Computed values

the reaction Ir(MeCp)(cod)* → Ir(cod)* + (MeCp)* on Ir(111) precovered with 5.6 CO per nm² (1.61 nm² cell, cod: 1,5-cyclooctadiene) was studied in optB88-vdW//rev-vdW-DF2 (remark: the same calculation in rev-vdW-DF2 missed its lab check on clean surfaces' barriers; DFT didn't follow the whole path), where its energy barrier for the surface reaction from the adsorbed initial state equals 1.20 eV and its E_a,app (from the gas-phase reactant) equals -0.16 eV.